Calculated properties

[DFT-r2SCAN] substitutional F at the O site in a-InGaZnO with In:Ga:Zn = 4:1:1, at an O site originally bonded to In at 2.12 Å, In at 2.15 Å, In at 2.17 Å, In at 2.20 Å (remark: a learned potential made the glass; not checked against measurements; one site in one model): Fermi level, counted upwards from the conduction band minimum, at which the ion takes two electrons and parts into a neutral O vacancy and a distant ion (charge +1) = 1.05 eV
[HSE06-D3(BJ)//r2SCAN+rVV10 with a CCSD(T) cluster correction] α-cristobalite SiO2(101) with 4.9 single silanols per nm², etch step (*O)3Si(CF3) + HCl(g) → (*O)3SiCl + CHF3(g) (HCl replacing CF3), 1.63 nm² cell (remark: r2SCAN+rVV10 missed its lab check on barriers): activation energy from the adsorbed state = 3.08 eV
[PBE0-D3(BJ)//ωB97X-D3(BJ)] gas-phase dissociative ionization TiCl4(thf) + e⁻ → TiCl4⁺ + C4H8O + 2 e⁻, thf: tetrahydrofuran (remark: not checked against measurements): thermodynamic energy threshold E_thr at 0 K = 11.71 eV
[optB88-vdW//rev-vdW-DF2] the reaction Hf(NH3)CpCl3* → Hf(NH2)CpCl3* + H* on Hf/N-terminated HfN(100) (remark: this method puts whole depositions too far uphill; an adsorbate's ring lies on the surface, and has nearly left its metal): reaction energy for separately adsorbed reactants and products = -0.73 eV
[harmonic transition-state theory on optB88-vdW//rev-vdW-DF2] surface reaction SiF4_ad → SiF3_ad + F_ad on Si-terminated NbSi2(10-12) in the presence of 5.2 coadsorbed Cl per nm², 1.53 nm² cell (remark: the same calculation in rev-vdW-DF2 missed its lab check on clean surfaces' barriers): log10 of the forward rate constant in s⁻¹ at 200 °C = 0.1, log10 of the forward rate constant in s⁻¹ at 300 °C = 2.2, log10 of the forward rate constant in s⁻¹ at 400 °C = 3.6, log10(k_rev/s⁻¹) at 300 °C, per site at unit coverages = -0.4, log10(reaction probability per collision from the gas) at 300 °C, site blocking by the layer ignored = -10.1
[rev-vdW-DF2] reaction Pt(acac)2(g) + 3/2 SiH(CH3)3(g) → Pt(s) + 3/2 SiH3OC(CH3)(CHC(CH3)(O))(g) + 1/2 CH3C(CH2)OH(g) + 5/2 C2H4(g) + 1/2 HCHO(g), acac: acetylacetonate (remark: this method missed its lab check, putting depositions too far uphill): reaction energy (electronic) = 3.17 eV, reaction Gibbs energy at 200 °C with all gaseous species at partial pressures of 1 bar = 0.97 eV, reaction Gibbs energy at 300 °C with all gaseous species at partial pressures of 1 bar = 0.57 eV, reaction Gibbs energy at 400 °C with all gaseous species at partial pressures of 1 bar = 0.19 eV
[DD-r2SCAN] c-In2O3, In monovacancy complexed with a Zn atom occupying an In lattice site, on the In site with 6 O neighbours at a mean 2.18 Å and the In site with 6 O neighbours at a mean 2.19 Å, net spin 3 μB at charge +1 and 2 μB at charge 0 (remark: the same atoms are lower as another defect; the spin is unsure; the carrier changes its orbital on the way; the host also self-traps holes; such barriers missed their lab check, and real ones can be far lower): Marcus barrier for hole capture in charge state 0 = 0.01 eV
[ωB97M-V//ωB97X-D3(BJ)] gas-phase dissociation Sc(SMe)3⁻ → Sc(SMe)2⁻ (rearranged) + SMe (remark: not checked against measurements; spin-contaminated): dissociation energy (T = 0 K) = 3.97 eV
[r2SCAN+rVV10] wurtzite ZnS with Mg on 25% of the cation sites, stress-free, one quasi-random Zn36Mg12S48 cell, single domain (remark: not checked against measurements): elastic tensor component C11 = 117 GPa, elastic tensor component C12 = 59 GPa, elastic tensor component C13 = 48 GPa, elastic tensor component C33 = 134 GPa, elastic tensor component C44 = 25 GPa
[r2SCAN+rVV10] Ce-doped tetragonal Hf0.5Zr0.5O2 (P42/nmc) with 12.5% of the cation sites substituted, clamped to the polar phase's (111) plane at +2% biaxial strain, in its own lowest orientation, one quasi-random Hf14Zr14Ce4O64 cell (remark: this method missed its lab check; the tetragonal cell is distorted, and is tetragonal only on average): total energy difference with respect to the Pca2_1 ferroelectric film = 9.1 meV per formula unit
[DFT-r2SCAN] o-HfO2 in Pca2_1, #29, Zr atom occupying a Hf lattice site, net spin 0 μB at charge 0 and 1 μB at charge -1 (remark: the host itself traps this carrier about as well; this method missed its lab check): acceptor level (0/-) above E_v = 4.81 eV, acceptor level (0/-) below E_c = 0.13 eV
[DFT-r2SCAN] lead sulfide PbS in Fm-3m, #225, (111) surface plane, 17.3 Å slab, with a stepped cut in a cell of 8.45 × 8.45 Å at 60°, on one of the slab's two faces, for the S atom 1.46 Å below the outermost atom (remark: may depend on the slab's thickness): Bader charge = -1.00 e, d_min(S-Pb) = 2.703 Å
[HISS] oxygen interstitial close to the SiO2/Si3N4 interface, 1.4 Å into the amorphous Si3N4 from interface 2, bonded to 2 Si at charge +2, bonded to 2 Si at charge -2 (remark: one site in one model; shallow levels aren't counted; includes a wider rearrangement of the stack; the defect moves or rebonds away from this site; its depth differs with its charge): q(E_F = E_VBM), a-Si3N4 = 2 e, defect charge state with the Fermi level at the conduction band edge of amorphous Si3N4 = -2 e
[PBE0-D3(BJ) on r2SCAN+rVV10 geometries] silicon-rich a-SiN:H ([H] = 13 at.%, cell composition Si52N56H16), one N2 molecule (remark: not checked against measurements; the glass is a bond-switching model; for the intact gas, which may also react with the glass): E(host + gas) − E(host) − E(free gas) at the most stable site (median of 5 cells) = -0.04 eV
[DFT-r2SCAN] monoclinic ZrO2 in P21/c, Ti on Zr's site next to interstitial O, charge +2 (remark: such values missed their lab check): initial-state O 1s core-level shift ΔE_B with respect to the perfect crystal for the atom at 1.1 Å from the defect centre = 5.81 eV, initial-state O 1s core-level shift ΔE_B with respect to the perfect crystal for the atom at 1.4 Å from the defect centre = 3.47 eV, initial-state O 1s core-level shift ΔE_B with respect to the perfect crystal for the atom at 1.5 Å from the defect centre = 3.41 eV, initial-state O 1s core-level shift ΔE_B with respect to the perfect crystal for the atom at 2.1 Å from the defect centre = 0.44 eV, initial-state O 1s core-level shift ΔE_B with respect to the perfect crystal for the atom at 2.3 Å from the defect centre = 0.53 eV, initial-state O 1s core-level shift ΔE_B with respect to the perfect crystal for the atom at 2.4 Å from the defect centre = 0.50 eV
[G0W0@ωB97X-D3(BJ)//ωB97X-D3(BJ)] gaseous Hf(NMe2)2(NEtMe), name: bis(dimethylamido)(ethylmethylamido)hafnium (remark: not checked against measurements): E_B of occupied level 13 (numbered from the HOMO, degenerate levels grouped) = 15.6 eV, E_B of occupied level 14 (numbered from the HOMO, degenerate levels grouped) = 16.2 eV, E_B of occupied level 15 (numbered from the HOMO, degenerate levels grouped) = 19.1 eV, E_B of occupied level 16 (numbered from the HOMO, degenerate levels grouped) = 19.7 eV, E_B of occupied level 17 (numbered from the HOMO, degenerate levels grouped) = 21.5 eV, E_B of occupied level 18 (numbered from the HOMO, degenerate levels grouped) = 22.7 eV
[HSE06-D3(BJ)//r2SCAN+rVV10] CoCl2(10-14) with one added CoCl2 unit, reaction Co* + Cl* + HI(g) → CoI* + HCl(g) at the added Co atom (originally bonded to 4 Cl), 1.49 nm² cell (remark: not checked against measurements): ligand uptake energy (negative = exothermic) = -0.18 eV
[harmonic transition-state theory on r2SCAN+rVV10//rev-vdW-DF2] CH3C(CH)CH* → CH3C(C)CH* + H* step on the (101) face of Al/Cu-terminated θ-CuAl2 (remark: the same calculation in rev-vdW-DF2 missed its lab check on barriers): log10(k_rev/s⁻¹) at 300 °C, per site at unit coverages = 3.5
[transition-state theory on r2SCAN+rVV10 with PBEsol's prefactor] lone W adatom at a step of Rh(100) whose edge runs along a close-packed row (remark: this method missed its lab check on barriers; the adatom is metastable, as it's lower once it enters or rearranges the surface; the program warned about an electronic state; the slab's magnetism may be an artefact): rate constant k(25 °C) per path for terrace hops = 4.8e-17 s⁻¹, rate constant k(100 °C) per path for terrace hops = 2.8e-11 s⁻¹, rate constant k(250 °C) per path for terrace hops = 0.00011 s⁻¹, rate constant k(400 °C) per path for terrace hops = 0.46 s⁻¹
[DFT-r2SCAN] amorphous In-Ga-Zn oxide (In:Ga:Zn = 1:4:1), O atom (bonded to 2 In and 1 Ga; 3.52 Å from the defect) at interstitial H (charge -1; as a hydroxyl; nearest metals Ga at 2.5 Å, Ga at 2.6 Å, In at 2.8 Å, Ga at 2.8 Å and Ga at 3.6 Å) (remark: not checked against measurements; a learned potential made the glass; metals trap two of the electrons, and in HSE06 such forms are almost never as stable as charge +1; without the cell's charged background, about 0.2 eV higher per unit of positive charge; with the core hole its sign may differ): initial-state O 1s binding energy relative to the average for oxygen in the defect-free film = -0.28 eV, O 1s binding energy shift without final-state effects, relative to the same atom in the absence of the defect = -0.10 eV
[RPBE on r2SCAN geometries] Ni2Si in Pnma, interstitial Ta (remark: not checked against measurements; the whole cell distorts, so it may depend on the cell's size; it pushes an atom of Ni off its site): Ta defect formation energy (reference: elemental bulk Ta) = 3.31 eV
[r2SCAN+rVV10 on rescaled r2SCAN geometries] molybdenum carbide Mo2C in Pbcn, #60, one B atom captured by the Mo monovacancy (remark: not checked against measurements): common logarithm of the vacancy content per matrix atom that puts half of the B in B–vacancy complexes at 100 °C = -13.1, common logarithm of the vacancy content per matrix atom that puts half of the B in B–vacancy complexes at 400 °C = -7.6, common logarithm of the vacancy content per matrix atom that puts half of the B in B–vacancy complexes at 800 °C = -5.1
[HSE06-D3(BJ)//r2SCAN+rVV10] β-Si3N4(0001) with 6.0 F and 6.0 NH per nm², etch step (*N)SiF3 + H2O(g) → *NH + SiF3(OH)(g) (H2O breaking the last Si-N back bond; once the site has reacted with 2 HF), 1.50 nm² cell (remark: one edge is a state of the slab's back): lowest unoccupied energy level of the slab relative to vacuum after the reaction step and removal of any gaseous product = -1.70 eV
[DFT-HSE06] SiO2 on strained Si0.75Ge0.25(110) lattice-matched in plane to Si, Si atom (bonded to 2 O at 1.60 to 1.62 Å, 1 Cl at 2.03 Å and 1 Si at 2.32 Å; bonded to the added Cl; 1.3 Å into the amorphous SiO2 from the interface) at a Si dangling bond (backed by two O and one Si) with added Cl (charge 0; 1.8 Å into the amorphous SiO2 from the interface) in a stack (remark: one small model of the interface): q_Si (IAO, ground state) = 1.30 e